Within HSE06 with spin–orbit coupling, the GaAs0.5625Sb0.4375–AlAs0.75Sb0.25 heterointerface (substrate: InP(001)) is found to have a CBO (AlAs0.75Sb0.25 − GaAs0.5625Sb0.4375) of 0.244 eV, a VBO (GaAs0.5625Sb0.4375 − AlAs0.75Sb0.25) of 0.566 eV, a calculated bandgap of GaAs0.5625Sb0.4375 of 0.690 eV and a calculated bandgap of AlAs0.75Sb0.25 of 1.500 eV.

Within r2SCAN with HSE06 band edges, the BiTl–a-HfO2 interface (remark: a learned potential made the glass; doubtful) is found to have a hole barrier height of 3.919 eV.

the hafnium diboride/4H-SiC(000-1) metal-semiconductor junction was studied in r2SCAN, where its specific interface energy γ_i equals 1.56 J m-2.

the HfNi2Ga/zinc oxide (000-1) metal-semiconductor junction was studied in r2SCAN, where its specific interface energy γ_i equals -2.23 J m-2.